The reaction PH3(g) + CH3* → PH2* + CH4(g) (exchange with a surface group; the molecule's H atom bonds to the surface group's C atom, and the rest of the molecule stays on the surface) at a surface Ga atom on otherwise clean GaAs(001)-c(4×4)α (a neighbouring As bears H, the dimer is the middle one of its block, 1.28 nm² cell) was studied in r²SCAN+rVV10, where its d(H–C) at the TS (bond formed) equals 1.35 angstrom, its d(P–H) at the TS (bond cleaved) equals 1.86 angstrom, its d(Ga–C) at the TS (bond cleaved) equals 2.21 angstrom and its lower bound on the imaginary frequency of the transition state equals 1141 cm-1. The reaction C2H3O* + H2O → C2H4O + OH* at a full inhibitor layer of acetic acid (bound by AcOH → C2H3O* + O* + ½ H2; 3.9 per nm²) on bare Mo(110) (1.54 nm² cell) was studied in r²SCAN+rVV10, where its d_TS(H–C) of the bond formed in the reaction equals 1.42 angstrom, its d_TS(O–H) of the bond cleaved in the reaction equals 1.19 angstrom, its smallest of the 3 scissile carbon–molybdenum bond distances at the transition state equals 2.23 angstrom, its longest carbon–molybdenum distance in the transition state among the 3 such bonds broken in the reaction equals 2.43 angstrom, its smallest of the 3 scissile oxygen–molybdenum bond distances at the transition state equals 2.03 angstrom and its longest oxygen–molybdenum distance in the transition state among the 3 such bonds broken in the reaction equals 2.92 angstrom. Within r²SCAN+rVV10, the reaction O-H* + AlEt3 → O-AlEt2* + C2H6 (first ligand exchange) on hydroxylated α-Al2O3(0001) surface (15.3 bridging OH nm⁻²) (lateral cell area of 1.37 nm²) is found to have a d(H–C) at the TS (bond formed) of 1.51 angstrom, a d(Al–O) at the TS (bond formed) of 1.78 angstrom, a d(O–H) at the TS (bond cleaved) of 1.13 angstrom, a d(Al–C) at the TS (bond cleaved) of 2.16 angstrom and a lower bound on the imaginary frequency of the transition state of 521 cm-1. The reaction C4H11O3Si* + H* → C4H10 + H2O3Si* at a full inhibitor layer of butyltrihydroxysilane (bound by Si(nBu)(OH)3 → SiC4H11O3* + H*; 2.8 per nm²) on methylated a-SiO2 representing SiOCH, with surface densities of 2.8 nm⁻² for Si-CH3 and 1.4 nm⁻² for OH (slab cell with a surface area of 1.45 nm²) was studied in r²SCAN+rVV10 (remark: one patch of a glass that a learned potential made; the slab may have a lower form), where its d_TS(H–C) of the bond formed in the reaction equals 1.36 angstrom, its d_TS(Si–C) of the bond cleaved in the reaction equals 2.13 angstrom, its d_TS(O–H) of the bond cleaved in the reaction equals 1.26 angstrom, its lower bound on the imaginary frequency of the transition state equals 1195 cm-1 and its zero-point energy correction to the activation energy equals -0.13 eV. The reaction H(g) + CH3* → CH4(g) (abstraction by a radical) at a surface Si atom on otherwise H-covered 4H-SiC(0001) (a neighbouring Si bears H, 0.98 nm² cell) was studied in r²SCAN+rVV10, where its d(H–C) at the TS (bond formed) equals 1.49 angstrom, its d(Si–C) at the TS (bond cleaved) equals 2.17 angstrom and its lower bound on the imaginary frequency of the transition state equals 1263 cm-1. Within r²SCAN+rVV10, the reaction C5H13O2Si* + H* → C3H8 + C2H6O2Si* at a full inhibitor layer of trimethoxy(propyl)silane (bound by Si(nPr)(OMe)3 + H* → SiC5H13O2* + CH4O; 2.0 per nm²) on OH-terminated amorphous TiO2 (4.1 OH nm⁻²) (slab cell with a surface area of 1.46 nm²) (remark: one patch of a glass that a learned potential made; other bonds change too) is found to have a d_TS(H–C) of the bond formed in the reaction of 1.42 angstrom, a d_TS(Si–C) of the bond cleaved in the reaction of 2.08 angstrom, a d_TS(O–H) of the bond cleaved in the reaction of 1.22 angstrom, a lower bound on the imaginary frequency of the transition state of 1273 cm-1 and a zero-point energy correction to the activation energy of -0.15 eV. Within r²SCAN+rVV10, the reaction O-H* + GaMe3 → O-GaMe2* + CH4 (first ligand exchange) on hydroxylated (-111) surface of monoclinic ZrO2, bearing 4.5 bridging OH groups per square nanometre (lateral cell area of 1.33 nm²) is found to have a d(H–C) at the TS (bond formed) of 1.36 angstrom, a d(Ga–O) at the TS (bond formed) of 1.94 angstrom, a d(O–H) at the TS (bond cleaved) of 1.31 angstrom, a d(Ga–C) at the TS (bond cleaved) of 2.19 angstrom and a lower bound on the imaginary frequency of the transition state of 1172 cm-1. The reaction N-H* + Hf(MeCp)2Me2 → N-Hf(MeCp)Me2* + MeCpH (Hf(MeCp)2Me2 = dimethylbis(methylcyclopentadienyl)hafnium) on AlN(0001), with NH2 on three in four of the top Al atoms and NH3 on the rest (1.00 nm² cell) was studied in r²SCAN+rVV10 (remark: crowded by its periodic images; the polar slab has an unscreened field), where its d_TS(H–C) of the bond formed in the reaction equals 1.46 angstrom, its d_TS(Hf–N) of the bond formed in the reaction equals 2.20 angstrom, its d_TS(N–H) of the bond cleaved in the reaction equals 1.32 angstrom and its lower bound on the imaginary frequency of the transition state equals 1219 cm-1. The reaction O-H* + HfCp2Cl2 → O-Hf(C5H5)Cl2* + CpH (HfCp2Cl2 = dichlorobis(cyclopentadienyl)hafnium) on Cu2O(100) with 5.6 bridging OH per 100 Å² (model for the native oxide on copper) (slab cell with a surface area of 1.43 nm²) was studied in r²SCAN+rVV10, where its d_TS(H–C) of the bond formed in the reaction equals 1.35 angstrom, its d_TS(Hf–O) of the bond formed in the reaction equals 2.04 angstrom, its d_TS(O–H) of the bond cleaved in the reaction equals 1.43 angstrom and its lower bound on the imaginary frequency of the transition state equals 1207 cm-1. Within r²SCAN+rVV10, the reaction O-H* + InMe3 → O-InMe2* + CH4 (first ligand exchange) on hydroxylated monoclinic HfO2(001), with 7.6 bridging OH per nm² (lateral cell size 1.06 nm²) is found to have a TS bond length of the new H-C bond of 1.47 angstrom, a TS bond length of the new In-O bond of 2.23 angstrom, a TS bond length of the scissile O-H bond of 1.19 angstrom, a TS bond length of the scissile In-C bond of 2.40 angstrom and a lower bound on the imaginary frequency of the transition state of 961 cm-1. The reaction N-H* + GaMe3 → N-GaMe2* + CH4 (first ligand exchange) on NH2/H-terminated GaN(10-10), with one NH2 per surface Ga and one H per surface N (lateral cell area of 0.99 nm²) was studied in r²SCAN+rVV10, where its d(H–C) at the TS (bond formed) equals 1.42 angstrom, its d(Ga–N) at the TS (bond formed) equals 1.93 angstrom, its d(N–H) at the TS (bond cleaved) equals 1.34 angstrom, its d(Ga–C) at the TS (bond cleaved) equals 2.24 angstrom and its lower bound on the imaginary frequency of the transition state equals 1201 cm-1. The reaction C2F3O2* + H* → CHF3 + CO2* at a full inhibitor layer of CF3COOH (bound by CF3COOH + NH2* → C2O2F3* + NH3; 3.4 per nm²) on amorphous Si3N4 with surface densities of 4.3 NH2 and 4.3 NH per nm² (slab cell with a surface area of 1.16 nm²) was studied in r²SCAN+rVV10 (remark: one patch of a glass that a learned potential made; the slab has a lower form), where its d_TS(H–C) of the bond formed in the reaction equals 1.96 angstrom, its C-C separation in the transition state, bond broken in the reaction equals 2.39 angstrom, its d_TS(N–H) of the bond cleaved in the reaction equals 1.05 angstrom, its lower bound on the imaginary frequency of the transition state equals 467 cm-1 and its zero-point energy correction to the activation energy equals -0.14 eV. The reaction Ru(EtCp)2 → C14H17Ru* + H* (dissociative adsorption) on bare Ru(0001) surface (lateral cell area of 1.01 nm²) was studied in r²SCAN+rVV10 (remark: crowded by its periodic images), where its d(H–C) at the TS (bond cleaved) equals 1.54 angstrom and its lower bound on the imaginary frequency of the transition state equals 1001 cm-1. The reaction C5H5* + H* → CpH (ligand's removal by adsorbed hydrogen; following CpH → C5H5* + H*) on bare Ir(111) surface (lateral cell area of 1.02 nm²) was studied in r²SCAN+rVV10, where its d(H–C) at the TS (bond formed) equals 1.47 angstrom, its d(H–Ir) at the TS (bond cleaved) equals 3.26 angstrom, its TS bond length r(C–Ir), shortest of 5 bonds broken in the reaction equals 2.15 angstrom, its TS bond length r(C–Ir), longest of 5 bonds broken in the reaction equals 3.00 angstrom and its lower bound on the imaginary frequency of the transition state equals 759 cm-1. Within r²SCAN+rVV10, the reaction O-H* + O-InMe2* → (O)2InMe* + CH4 (later ligand exchange; following O-H* + InMe3 → O-InMe2* + CH4; the grafted In is bonded to one O and one OH of the surface) on hydroxylated rutile SnO2(110) with 4.7 terminal OH and 4.7 bridging OH per nm² (lateral cell area of 1.29 nm²) (remark: sensitive to the slab's thickness) is found to have a d(H–C) at the TS (bond formed) of 1.43 angstrom, a d(In–O) at the TS (bond formed) of 3.06 angstrom, a d(O–H) at the TS (bond cleaved) of 1.19 angstrom, a d(In–C) at the TS (bond cleaved) of 2.39 angstrom and a lower bound on the imaginary frequency of the transition state of 957 cm-1. The reaction O-H* + Hf(MeCp)2Me(OMe) → O-Hf(MeCp)2(OMe)* + CH4 (Hf(MeCp)2Me(OMe) = methoxo(methyl)bis(methylcyclopentadienyl)hafnium) on OH-terminated amorphous Ta2O5 (4.7 OH nm⁻²) (slab cell with a surface area of 1.27 nm²) was studied in r²SCAN+rVV10 (remark: one patch of a glass that a learned potential made; the slab has a lower form), where its d_TS(H–C) of the bond formed in the reaction equals 1.49 angstrom, its d_TS(Hf–O) of the bond formed in the reaction equals 2.17 angstrom, its d_TS(O–H) of the bond cleaved in the reaction equals 1.11 angstrom, its d_TS(Hf–C) of the bond cleaved in the reaction equals 2.52 angstrom, its lower bound on the imaginary frequency of the transition state equals 785 cm-1 and its ZPE(TS) − ZPE(separated reactants) equals 0.05 eV. The reaction O-H* + AlMe3 → O-AlMe2* + CH4 (first ligand exchange) on Si(100)-(2×1), with one OH and one H on each dimer, and every OH on the same side of the row (1.18 nm² cell) was studied in r²SCAN+rVV10, where its TS bond length of the new H-C bond equals 1.53 angstrom, its TS bond length of the new Al-O bond equals 1.87 angstrom, its TS bond length of the scissile O-H bond equals 1.15 angstrom, its TS bond length of the scissile Al-C bond equals 2.10 angstrom and its lower bound on the imaginary frequency of the transition state equals 1056 cm-1. The reaction O-H* + O-AlMeCl* → (O)2AlCl* + CH4 (later ligand exchange; following O-H* + AlMe2Cl → O-AlMeCl* + CH4; the grafted Al is bonded to one O and one OH of the surface) on amorphous InGaZnO4 with a surface OH concentration of 6.9 per nm² (lateral cell area of 1.16 nm²) was studied in r²SCAN+rVV10 (remark: one patch of a glass that a learned potential made), where its d(H–C) at the TS (bond formed) equals 1.43 angstrom, its d(O–H) at the TS (bond cleaved) equals 1.26 angstrom, its d(Al–C) at the TS (bond cleaved) equals 2.12 angstrom and its lower bound on the imaginary frequency of the transition state equals 1313 cm-1. The reaction O-H* + O-GaEt2* → (O)2GaEt* + C2H6 (later ligand exchange; following O-H* + GaEt3 → O-GaEt2* + C2H6; the grafted Ga is bonded to one O and one OH of the surface) on (010)-oriented β-Ga2O3 with a hydroxylated surface, 5.8 terminal and 5.8 bridge-bonded OH per nm² (lateral cell area of 1.37 nm²) was studied in r²SCAN+rVV10, where its d(H–C) at the TS (bond formed) equals 1.39 angstrom, its d(Ga–O) at the TS (bond formed) equals 2.10 angstrom, its d(O–H) at the TS (bond cleaved) equals 1.25 angstrom, its d(Ga–C) at the TS (bond cleaved) equals 2.21 angstrom and its lower bound on the imaginary frequency of the transition state equals 1085 cm-1. The reaction O-H* + Mo(cht)(CO)3 → O-Mo(CO)3(cht·H)* (Mo(cht)(CO)3 = tricarbonyl(cycloheptatriene)molybdenum) on TiN(111), with a full layer of O in the places of the next N, and H on one O in three (0.93 nm² cell) was studied in r²SCAN+rVV10 (remark: crowded by its periodic images), where its d_TS(H–C) of the bond formed in the reaction equals 1.37 angstrom, its d_TS(Mo–O) of the bond formed in the reaction equals 2.31 angstrom, its d_TS(O–H) of the bond cleaved in the reaction equals 1.21 angstrom, its lower bound on the imaginary frequency of the transition state equals 1275 cm-1 and its ZPE(TS) − ZPE(separated reactants) equals -0.16 eV. Within r²SCAN+rVV10, the reaction O-H* + O-ZnEt* → (O)2Zn* + C2H6 (later ligand exchange; following O-H* + ZnEt2 → O-ZnEt* + C2H6; the grafted Zn is bonded to one O and one OH of the surface) on bixbyite-structure In2O3(111) surface hydroxylated with 3.4 bridge-bonded OH per nm² (lateral cell area of 1.78 nm²) (remark: the saddle covers only part of the step) is found to have a d(H–C) at the TS (bond formed) of 1.27 angstrom, a d(Zn–O) at the TS (bond formed) of 2.95 angstrom, a d(O–H) at the TS (bond cleaved) of 1.47 angstrom, a d(Zn–C) at the TS (bond cleaved) of 2.11 angstrom and a lower bound on the imaginary frequency of the transition state of 749 cm-1. The reaction O-H* + MgCp2 → O-Mg(C5H5)* + CpH (first ligand exchange) on hydroxylated MgO(111), with 13.1 bridging OH per nm² (0.91 nm² cell) was studied in r²SCAN+rVV10 (remark: crowded by its periodic images), where its d(H–C) at the TS (bond formed) equals 1.32 angstrom, its d(Mg–O) at the TS (bond formed) equals 1.97 angstrom, its d(O–H) at the TS (bond cleaved) equals 1.39 angstrom, its TS bond length r(Mg–C), shortest of 5 bonds broken in the reaction equals 2.96 angstrom, its TS bond length r(Mg–C), longest of 5 bonds broken in the reaction equals 3.68 angstrom and its lower bound on the imaginary frequency of the transition state equals 823 cm-1.